First-principles data

Compound & Case & Functional & Remark & Harmonic wavenumber [cm-1] \\
\hline
alpha-cristobalite SiO2 (101) surface carrying 4.9 × 10¹⁴ single silanols/cm² & band of the O-H stretch of OH bonded to Hf and Si (one mode per cell) at the reacting site after the step Hf-O-H* + Hf(NMe2)4 → Hf-O-Hf(NMe2)3* + HNMe2 (earlier: HfCl4 binds at O-H and loses Cl as HCl, then H2O replaces the grafted group's Cl with OH, releasing HCl (three times)), cell covering 1.6 square nanometres & rev-vdW-DF2 & such values missed their lab check in r2SCAN+rVV10; the product may have lower forms & 3482 \\